Computed values

## K2Pd3Te4 (Fmmm)
r2SCAN+rVV10 results
mass density: 5.75 g/cm^3
decomposition energy ΔEd (compound minus competing phases): 7 meV per atom
cohesion energy: 3.47 eV atom⁻¹

## RhAs (Pnma)
DFT-r2SCAN results
mass density: 9.46 g/cm^3
decomposition energy ΔEd (compound minus competing phases): 23 meV per atom
cohesion energy: 4.68 eV atom⁻¹
DOS at the Fermi level: 0.43 per eV per atom
experiment: density 9.72 g/cm³ (cherepanovite, natural mineral with minor Ru, Pt, Ni, calculated from X-ray cell)

## LaAuTe2 (Pbcm, orthorhombic)
DFT-r2SCAN results
mass density: 8.19 g/cm^3

## Ta4BS5 (C2/m)
DFT-r2SCAN results
mass density: 8.46 g/cm^3
decomposition energy ΔEd (compound minus competing phases): 18 meV per atom
cohesion energy: 6.43 eV atom⁻¹
DOS at the Fermi level: 0.20 per eV per atom